Simulation summary

[DFT (r2SCAN)] hexagonal Ru (ruthenium) (P63/mmc), compressive loading in the [10-10] direction, uniaxial stress state: Ru–Ru distance for the most elongated neighbor pair under 10% compressive strain = 2.838 angstrom
[DFT (r2SCAN)] cubic RuAl (ruthenium aluminide) (Pm-3m), under (110)[1-11] shear, all other stress components relaxed: interatomic distance of the Ru-Ru neighbours stretched most by the load at 0% strain in shear = 2.981 angstrom, interatomic distance of the Ru-Ru neighbours stretched most by the load at 1.4% strain in shear = 3.000 angstrom, interatomic distance of the Ru-Ru neighbours stretched most by the load at 3.5% strain in shear = 3.030 angstrom, interatomic distance of the Ru-Ru neighbours stretched most by the load at 7% strain in shear = 3.083 angstrom, interatomic distance of the Ru-Ru neighbours stretched most by the load at 10.5% strain in shear = 3.138 angstrom, interatomic distance of the Ru-Ru neighbours stretched most by the load at 14% strain in shear = 3.196 angstrom